Computed values

Q: What does DFT-HSE06 give for a (11-1)-oriented UH8C14O6 surface [No. 12] (terminated by H (out of H2C2), with O, H, C, HC2 (out of H2C2) and C beneath, from the bulk band edges)?
A: The valence band maximum below the vacuum level is 7.14 eV.

Q: What does DFT-r2SCAN give for a (100)-oriented MgRu2O6 surface [No. 136] (terminated by 2 O, with O beneath, from the bulk band edges)?
A: The valence band maximum below the vacuum level is 6.49 eV.